Formula; Space group; Case; Theory; Result; lab value
Al2 Ga2 N3 P1; No. 8; +3.6% uniaxial strain along [010], other dimensions held; PBE; "average DOS within approximately ±0.2 eV of the Fermi level 0.012 states/eV per atom; strain energy 12.43 meV atom⁻¹; stress along the uniaxial loading direction (positive for tension) 8.138 GPa"; -
Al4 As1 B2 P1 Sb4; No. 156; -; PET-OMAD-S+D3(BJ) (machine-learned potential); "second-order elastic constant C44 25.59 GPa; Voigt-Reuss-Hill Poisson ratio ν_VRH 0.307; Vickers hardness predicted by an empirical model 4.906 GPa; polycrystalline longitudinal sound velocity 5.070 km/s; shear sound speed (polycrystalline) 2.676 km/s; Debye characteristic temperature from elastic data 317.7 K"; -
ordered Sn₀.₅Ge₀.₅S₀.₅Se₀.₅; -; 2D sheet, +1% uniaxial strain along a shortest lattice vector; WC; orientationally averaged effective hole mass (harmonic average) 0.189 m0; -
ordered Mg₀.₅Zn₀.₅Se; No. 115; -; PBEsol; V/N 24.3 Å³ per atom; -
As1 Li2 N1 Pb1; No. 123; +1% biaxial strain in the (001) plane; optB88-vdW; V/N 17.3 Å³ per atom; -
rhombohedral Sb; R-3m; +2% biaxial strain in the (0001) plane; PBE+SOC; calculated Eg 0.00 eV; unstrained Sb (amorphous): band gap 0.1 eV
C1 Cr1 Nb1; No. 156; -; PBEsol; "second-order elastic constant C13 135.7 GPa; second-order elastic constant C33 434.0 GPa; second-order elastic constant C44 88.64 GPa; direction-averaged ωp 4.127 eV; ħω_p,ab 4.063 eV; intraband plasma frequency ωp (E ∥ c) 4.253 eV"; -
ordered Sc₀.₅In₀.₅N; No. 156; -; MACE-MPA-0 (machine-learned potential); lowest ω_opt(Γ) (< 0 if imaginary) 79.19 cm-1; -
inverse spinel magnesium gallium oxide; No. 74; -2.4% uniaxial strain along [010]; r²SCAN; "strain energy 5.314 meV atom⁻¹; stress along the uniaxial loading direction (positive for tension) -7.093 GPa"; -
Cl1 F1 Ti1; No. 194; -; LDA; "average DOS within approximately ±0.2 eV of the Fermi level 0.753 states/eV per atom; near-EF spin polarization 47.00 %; maximum spin magnetic moment on a single atom 0.460 μ_B"; -
C10 Si8 Sn1 Zr1; No. 160; -; PET-MAD-S 1.6 (machine-learned potential); formation energy per atom -0.09 eV/atom; -
As8 B5 Sb3; No. 6; -; PET-MAD-S 1.6 (machine-learned potential); V/N 20.9 Å³ per atom; -